First-principles data

Crystal, System, Method, Shortest Mn bond length at the most stable site at the domain wall [Å], Bader atomic charge of Mn in the minimum-energy configuration at the domain wall [e], Magnetic moment of Mn (at its best place at the wall) [μB], Shortest Mn bond length in the preferred domain [Å], QTAIM (Bader) net charge of Mn in its favored domain [e], Magnetic moment of Mn (in its preferred domain) [μB]
Mn dopant on the Al sublattice at the (10-10)-plane 180° domain wall in wurtzite AlN, "the zigzag inversion boundary IDB*, charge -1, one defect per 93 Å² of wall", r2SCAN+rVV10, 2.02, 1.28, 4.25, 2.05, 1.28, 4.25
Mn in place of Hf at the 180° domain wall on (010) in polar orthorhombic (Pca21) Hf0.5Zr0.5O2, "with the tetragonal pattern reversed and the polar layers in register, which is locally Pbca, cations ordered in planes that alternate along c, charge 0, defect at (0, 0, 0) of the non-polar parent's cell, one defect per 53 Å² of wall", r2SCAN+rVV10, 1.85, 2.00, 2.81, 1.85, 2.00, 2.81
Mn in place of Ti paired with a vacancy of O at the 180° domain wall on (100) in tetragonal PbTiO3, "with a and b clamped to SrTiO3, charge 0, defect at (0.5, 0.5, 0.5) and (0.5, 0, 0.5) of the non-polar parent's cell, one defect per 65 Å² of wall", r2SCAN+rVV10, 2.01, 1.49, 4.37, 2.02, 1.48, 4.36